Calculated properties

* monoclinic HfO2 in P21/c, interstitial F, net spin 1 μB at charge 0 and 0 μB at charge -1, in a metastable form at charge 0: HISS (remark: such values missed their lab check) classical (Franck-Condon) emission energy for radiative electron capture at charge 0 3.04 eV, vertical photoionization energy for electron emission from charge state -1 6.43 eV